DFT results

fluorinated α-Al2O3(0001), with 15.3 F per nm², reaction Al* + 3 F* + en(g) → Al vacancy + AlF3(en)(g) (en = ethylenediamine) at a top Al atom (originally bonded to 3 O and 3 F), 1.37 nm² cell by RPBE//r2SCAN+rVV10 (remark: not checked against measurements) -> overall reaction energy per atom removed 0.91 eV
fluorinated β-Ga2O3(010) with 11.6 F/nm², reaction Ga* + 3 F* + 2 CO(g) → Ga vacancy + GaF3(CO)2(g) at a top Ga atom (originally bonded to 3 F and 2 O), surface area of 1.37 nm² per cell by r2SCAN+rVV10 (remark: not checked against measurements; the surface is metastable, as it has a lower form) -> overall reaction energy per atom removed 3.96 eV
HfF4 in the amorphous phase, reaction Hf* + 4 F* + SiBr4(g) → Hf vacancy + HfF3Br(g) + SiFBr3(g) at a top Hf atom (originally bonded to 6 F), surface area of 1.39 nm² per cell by ωB97M-V//r2SCAN+rVV10 (remark: r2SCAN+rVV10 missed its lab check on which materials etch; one site of one small amorphous model) -> overall reaction energy per atom removed 2.69 eV
YF3 (010), reaction Y* + 3 F* + Al(CH3)3(g) → Y vacancy + YF2(CH3)(g) + AlF(CH3)2(g) at a top Y atom (originally bonded to 8 F), surface area of 1.66 nm² per cell by r2SCAN+rVV10 (remark: this method missed its lab check on which materials etch) -> overall reaction energy per atom removed 7.13 eV